DFT results

PW6B95-D3(BJ)//ωB97X-D3(BJ) gives the gas-phase ligand exchange InF3 + Al(CH3)2Cl → InClF2 + Al(CH3)2F (remark: not checked against measurements) an enthalpy of reaction at 298 K of -85.7 kJ mol⁻¹.

r²SCAN-D4//PBE0-D3(BJ) gives the gas-phase reaction Zn(C2H5)(acac) → Zn(acac) + C2H5 (acac: acetylacetonate) (remark: not checked against measurements) a reaction enthalpy at 298 K of 261.4 kJ mol⁻¹.

r²SCAN-D4//PBE0-D3(BJ) gives the gas-phase reaction Zn(OtBu)2 + H2O → Zn(OH)(OtBu) + tBuOH (remark: not checked against measurements) a reaction enthalpy at 298 K of 2.4 kJ mol⁻¹.

PBE0-D3(BJ)//ωB97X-D3(BJ) gives the gas-phase insertion Ti(N(CH3)2)2Cl2 + SiH2 → Ti(N(CH3)2)2(SiH2Cl)Cl (remark: the same calculation in ωB97M-V missed its lab check on transition metals' reaction enthalpies) an enthalpy of reaction at 298 K of -167.8 kJ mol⁻¹.

PW6B95-D3(BJ)//ωB97X-D3(BJ) gives the reaction of InF$_3$ with SiH$_4$ to form In(SiH$_3$)F$_2$ and HF in the gas phase (remark: not checked against measurements) an enthalpy of reaction at 298 K of -25.7 kJ mol⁻¹.

PW6B95-D3(BJ)//ωB97X-D3(BJ) gives MoF$_6$ + SiCl$_4$ → MoClF$_5$ + SiCl$_3$F (gas-phase ligand exchange) (remark: not checked against measurements) an enthalpy of reaction at 298 K of -27.3 kJ mol⁻¹.

PW6B95-D3(BJ)//ωB97X-D3(BJ) gives the oxidative addition reaction RhH(CO)$_3$ + H$_2$O → RhH$_2$(OH)(CO)$_3$ in the gas phase (remark: the same calculation in ωB97M-V missed its lab check on transition metals' reaction enthalpies; a species has a lower, rearranged form) an enthalpy of reaction at 298 K of 92.2 kJ mol⁻¹.

PBE0-D3(BJ) predicts that the gas-phase reaction Al(N(CH3)2)2(acac) → Al(N(CH3)2)2 + acac (acac: acetylacetonate) (remark: not checked against measurements) has a reaction enthalpy at 298 K of 545.6 kJ mol⁻¹ and a molar reaction entropy at 298 K, 1 bar of 219 J/(mol K).

optB88-vdW//PBE0-D3(BJ) predicts that the gas-phase reaction CH3N(CH3)CHCHN(CH3)CH3 → CH3N(CH3)CCH + HN(CH3)2 (remark: not checked against measurements) has a reaction enthalpy at 298 K of 163.9 kJ mol⁻¹.

rev-vdW-DF2//PBE0-D3(BJ) gives the gas-phase reaction cyclo[C(CH3)CH2CH2CHCHCH] → cyclo[C(CH3)CH2CHCHCHCH] + H a reaction enthalpy at 298 K of 301.1 kJ mol⁻¹.

r²SCAN-D4//PBE0-D3(BJ) predicts that the gas-phase reaction SiMe3(StBu) → SiMe3(SH) + Me2C=CH2 (remark: not checked against measurements) has a reaction enthalpy at 298 K of 65.3 kJ mol⁻¹.

CCSD(T)//PBE0-D3(BJ) predicts that the gas-phase reaction Al(N(CH3)2)2(EtCp) → Al(cyclo[C(CH2)CHCHCHCH])(N(CH3)2)2 + CH3 (remark: not checked against measurements) has a reaction enthalpy at 298 K of 319.3 kJ mol⁻¹.

PBE0-D3(BJ)//ωB97X-D3(BJ) gives the gas-phase oxidative addition Ir(acac)(CO) + NH3 → IrH(acac)(NH2)(CO) (acac: acetylacetonate) (remark: the same calculation in ωB97M-V missed its lab check on transition metals' reaction enthalpies; a species has a lower, rearranged form) an enthalpy of reaction at 298 K of -131.0 kJ mol⁻¹.

r²SCAN-D4//ωB97X-D3(BJ) gives the gas-phase abstraction pathway from B(CH$_3$)$_3$ + H to B(CH$_2$)(CH$_3$)$_2$ + H$_2$ an enthalpy of reaction at 298 K of -42.7 kJ mol⁻¹.

PBE0-D3(BJ) gives the gas-phase reaction AlMe2(O2CH) → AlHMe2 + CO2 (remark: not checked against measurements) a reaction enthalpy at 298 K of 186.7 kJ mol⁻¹ and a ΔS of reaction at T = 298 K and p = 1 bar of 160 J/(mol K).

ωB97M(2)//PBE0-D3(BJ) predicts that the gas-phase reaction SiH3(NSi2H6) → SiH(NSi2H6) + H2 (NSi2H6: disilylamido) has a reaction enthalpy at 298 K of 174.4 kJ mol⁻¹.

CCSD(T)//ωB97X-D3(BJ) gives the exchange reaction ScBr3(g) + AlCl3(g) → ScBr2Cl(g) + AlBrCl2(g) (remark: not checked against measurements) an enthalpy of reaction at 298 K of 3.3 kJ mol⁻¹.

r²SCAN-D4//PBE0-D3(BJ) gives the gas-phase reaction Al(CH3)2Cp → AlCp + C2H6 (remark: not checked against measurements) a reaction enthalpy at 298 K of 67.8 kJ mol⁻¹.

ωB97M(2)//PBE0-D3(BJ) gives the gas-phase reaction BiH2Et → BiH + C2H6 (remark: not checked against measurements; spin-orbit coupling is treated only roughly) a reaction enthalpy at 298 K of -23.9 kJ mol⁻¹.

CCSD(T)//PBE0-D3(BJ) predicts that the gas-phase reaction In(OiPr)3 + NH3 → In(NH2)(OiPr)2 + iPrOH (remark: not checked against measurements) has a reaction enthalpy at 298 K of 27.2 kJ mol⁻¹.

RPBE//PBE0-D3(BJ) predicts that the gas-phase reaction BH2OCH(CH2N(CH3)2)(CH3) → CH3CHCHN(CH3)CH3 + BH2OH (remark: not checked against measurements) has a reaction enthalpy at 298 K of 20.6 kJ mol⁻¹.

ωB97M-V//PBE0-D3(BJ) gives the gas-phase reaction ZnEt2 + HF → ZnEtF + C2H6 (remark: not checked against measurements) a reaction enthalpy at 298 K of -116.6 kJ mol⁻¹, a Gibbs free energy of reaction at 298 K and 1 bar of -116 kJ mol⁻¹, a Gibbs free energy of reaction at 500 K and 1 bar of -116 kJ mol⁻¹ and a Gibbs free energy of reaction at 700 K and 1 bar of -116 kJ mol⁻¹.

PBE0-D3(BJ)//ωB97X-D3(BJ) gives the gas-phase silylation Ti(N(CH3)2)3Cp + SiH4 → Ti(N(CH3)2)3(SiH3) + CpH (remark: not checked against measurements) an enthalpy of reaction at 298 K of 122.6 kJ mol⁻¹.

ωB97M-V//ωB97X-D3(BJ) predicts that TaI$_5$ + SiH$_2$Cl$_2$ → TaClI$_4$ + SiH$_2$ClI (gas-phase ligand exchange) (remark: not checked against measurements) has an enthalpy of reaction at 298 K of -2.0 kJ mol⁻¹, a ΔG$_{rxn}$ (100 °C, 1 bar) of -8.5 kJ mol⁻¹, a ΔG$_{rxn}$ (200 °C, 1 bar) of -10.7 kJ mol⁻¹, a ΔG$_{rxn}$ (300 °C, 1 bar) of -12.9 kJ mol⁻¹ and a ΔG$_{rxn}$ (400 °C, 1 bar) of -15.2 kJ mol⁻¹.